{"compound": "Ta2Rh2Cu2Ni3Pt3", "space_group": "R3m", "system": "2 + 2 superlattice", "method": "r2SCAN+rVV10", "computed bandgap [eV]": 0.0}